Within RPBE//rev-vdW-DF2, decomposition of adsorbed Rh(CH2CHCH2)2 to adsorbed Rh(CH2CHCH2) and adsorbed CH2CHCH2 on the Rh(100) surface is found to have a reaction barrier measured from the adsorbed reactant of 0.25 eV. Within optB88-vdW//rev-vdW-DF2, the reaction Ru(EtCp)2* → Ru(EtCp)* + (EtCp)* on Al-terminated RuAl(100) precovered with 4.3 C2H5 per nm² (slab area 1.61 × 10⁻¹⁴ cm² per cell) (remark: the same calculation in rev-vdW-DF2 missed its lab check on clean surfaces' barriers; the saddle has no imaginary mode on a rigid slab; DFT didn't follow the whole path) is found to have a reaction barrier measured from the adsorbed reactant of 2.63 eV and an E_TS relative to the gas-phase reactant of 1.74 eV. the reaction AlCpI2* → AlI2* + (Cp)* on Al/Cu-terminated θ-CuAl2(101) was studied in RPBE//rev-vdW-DF2, where its reaction barrier measured from the adsorbed reactant equals 0.45 eV and its E_TS relative to the gas-phase reactant equals -0.14 eV. the reaction H2O* → OH* + H* on Ru(0001) precovered with 1.9 (Cp) per nm² (1.59 nm² cell) was studied in optB88-vdW//rev-vdW-DF2 (remark: the same calculation in rev-vdW-DF2 missed its lab check on clean surfaces' barriers), where its reaction barrier measured from the adsorbed reactant equals 0.66 eV and its E_a of the reverse step, with the products adsorbed apart as the reference equals 1.18 eV.